Calculated properties

## orthorhombic C3 Ge1 Pb4 (Amm2)
PBE+D3 results
average DOS within approximately ±0.2 eV of the Fermi level: 0.192 states/eV per atom

## cubic Cd4 Ni1 (Im-3m)
WC results
remark: doubtful
average DOS within approximately ±0.2 eV of the Fermi level: 0.351 states/eV per atom

## monoclinic Ba1 Cl2 Fe2 P2 (C2/m)
PBEsol+U results
remark: doubtful
average DOS within approximately ±0.2 eV of the Fermi level: 0.377 states/eV per atom
spin polarization near the Fermi level: 20.95 %

## trigonal Hf1 Mo1 S3 Te1 (P3m1)
optB88-vdW results
average DOS within approximately ±0.2 eV of the Fermi level: 0.241 states/eV per atom